Ti5CN4 in R-3m
functional: r2SCAN meta-GGA
electrical resistivity along the a axis at 300 K: 19 μΩ cm
c-axis resistivity at 300 K: 20 μΩ cm